{"compound": "Li2CaSiO4", "space_group": "I-42m", "method": "DFT-r2SCAN", "root-mean-square displacement of Li along one axis at 0 K [Å]": 0.078, "root-mean-square displacement of Ca along one axis at 0 K [Å]": 0.049, "root-mean-square displacement of Si along one axis at 0 K [Å]": 0.041, "root-mean-square displacement of O along one axis at 0 K [Å]": 0.056}